Calculations on Ba5Bi3 intermetallic (space group P63/mcm, #193) with HSE06 yield a calculated least direct gap of 0.54 eV.
With r2SCAN, we obtain for calcium hafnium platinum germanide (Ca2HfPt4Ge3) (space group P-4m2, #115) a field gradient Vzz (Hf) of 4.43 ×10²¹ V/m².
With r2SCAN, we obtain for barium cobalt antimonide (BaCo4Sb12) (space group Im-3, #204) a Curie temperature of 244 K, a mean field temperature of 272 K, a Curie Weiss temperature of 272 K and a magnon bandwidth of 369 meV.
Calculations on p-type conduction in strontium zinc tantalum oxide (Sr3ZnTa2O9) (space group P-3m1, #164) with HSE06 + spin-orbit coupling yield a Seebeck coefficient at 600 K (doping 1e+18 per cm³) of 843 μV/K, a Seebeck coefficient at 600 K (doping 1e+19 per cm³) of 644 μV/K, a Seebeck coefficient at 600 K (doping 1e+20 per cm³) of 446 μV/K and a Seebeck coefficient at 600 K (doping 1e+21 per cm³) of 252 μV/K.
Calculations on Mg4PtAg2 (space group R-3m) with r2SCAN yield a field gradient Vzz (Pt) of -2.82 ×10²¹ V/m² and a field gradient's asymmetry (Pt) of 0.00.
Calculations on Nb on Hf's site in Ag2HfF6 (space group P-62m) with r2SCAN with HSE06 band edges (remark: further charges may be stable) yield a transition level below conduction band (+1/0) of 1.10 eV.
Calculations on n-type carriers in Ba2B10O17 (space group P-1, #2) with r2SCAN + spin-orbit coupling yield a Seebeck coefficient at 300 K (doping 1e+21 per cm³) of -59 μV/K.
Calculations on La5Ga2Al intermetallic (space group I4/mcm, #140) with r2SCAN yield a highest NQR line (Al) of 0.561 MHz.
With r2SCAN + spin-orbit coupling, we obtain for Sc3FeAl3Sn2 intermetallic (space group P-62m, #189) an orbital moments (spins along c, Fe) of 0.049 μB and an orbital moments (spins along b, Fe) of 0.038 μB.
With r2SCAN+rVV10, we obtain for sodium silver vanadium fluoride (NaAg2VF8) (space group Pm, #6) a calculated least direct gap of 0.75 eV.
With r2SCAN+rVV10 shifted to the HSE06 gap, we obtain for C12H9BrN4O (space group P-1, #2) a Abbe number of 9.4.
With r2SCAN, we obtain for the 197Au Mössbauer spectrum of Hf2ZrAu4Sn4 (space group I-42m) a quadrupole splitting (Au) of 0.57 mm/s, a field gradient Vzz (Au) of 5.28 ×10²¹ V/m² and a field gradient's asymmetry (Au) of 0.25.
With r2SCAN+rVV10 shifted to the HSE06 gap, we obtain for potassium sodium copper arsenide (K4NaCuAs2) (space group P63/mmc, #194) a direct absorption at 589 nm of 19 per μm and an efficiency of an ideal solar cell 0.5 μm thick by direct absorption of 16.9 %.
Calculations on the monoclinic Cu6Sn5(001)/cubic pyrochlore Ca2Ta2O7(110) interface with r2SCAN+rVV10 (remark: this method failed a lab check: work of separation) yield a work of separation of 0.57 J/m².
With r2SCAN + spin-orbit coupling, we obtain for NiRh4Pd intermetallic (space group P4/mmm, #123) a magnetic anisotropy constant of -0.66 MJ/m³ and a magnetic anisotropy energy of -0.11 meV per magnetic atom.
With HSE06 + spin-orbit coupling, we obtain for the InAs/In0.1875Al0.0625Ga0.75As0.375Sb0.625 interface on InAs(001) an electron barrier from the first layer into the second of 0.560 eV and a calculated second layer's gap of 0.423 eV.